Calculations on a sheet of WMoSTe3 (Pmc2_1) (2 layers) with HSE06@PBE (remark: doubtful) yield an electron affinity of 3.2 eV.
With rSCAN, we obtain for a sheet of Mg2Br3Cl an electron affinity of 2.9 eV.
Experiment gives SiO2 (amorphous) an electron affinity of 0.9 eV (298 K). Calculations on the (110) beta-cristobalite SiO2 surface (I-42d) (8.8 Å film) with PBEsol yield an electron affinity of 4.5 eV.
With LDA, we obtain for the (001) surface of CaF2 (Pnma) (10.4 Å film) an electron affinity of 1.4 eV.